SnS–SnSe alloy (10% SnSe) doped with Na to 10^18.55 cm⁻³, grown at 400 °C, anion share 1 and a hydrogen partial pressure of 10^−1.5 bar, with a post-growth anneal at 400 °C by our DFT code (r2SCAN) (remark: hydrogen from H2 or its compound with the anion, whichever gives it the lower chemical potential) → log10 of the holes per cm³ 19.79, log10 of the solubility per cm³ 20.30, supersaturation -0.351 eV
AlSb with an AlAs content of 33% and zinc doping of 10^18.93 cm⁻³, for a growth temperature of 750 °C and an anion share of 0.5 by VASP (PBEsol with hybrid band edges) → log10 of the holes per cm³ 18.71, acceptor level 0.0537 eV, supersaturation -0.157 eV
GeO$_2$–SnO$_2$ alloy (45% SnO$_2$) doped with Al to 10^15.6 cm⁻³, grown at 700 °C, anion share 0.9 and a hydrogen partial pressure of 10^0 bar, with a post-growth anneal at 350 °C by VASP (PBEsol with hybrid band edges) (remark: hydrogen from H2 or its compound with the anion, whichever gives it the lower chemical potential) → acceptor level 0.632 eV
Al2 Ni1 Pd1 (Fm$\bar{3}$m, cubic) by DFT-PBE → formation energy -0.72 eV/atom